a mean-field microkinetic model on optB88-vdW//rev-vdW-DF2 (worse than guessing on published processes) gives the AB-type thermal ALD process for Ir on Ir(211) (A = Ir(butadiene)Cp, B = CH$_{3}$OH) (doses: 10 Pa for 2 s then 100 Pa for 10 s, with 5 s purges) (remark: this model missed its lab check; every site acts as a step edge in the model; the precursor already loosens a ligand as it lands; the model has no sink for the precursor's carbon, so any that stays limits growth; no growth of Ir, with solid C favoured; that may be false, as this functional puts deposition too far uphill) a net number of Ir atoms deposited per unit area per cycle at 100 °C of 0.00 atoms/nm².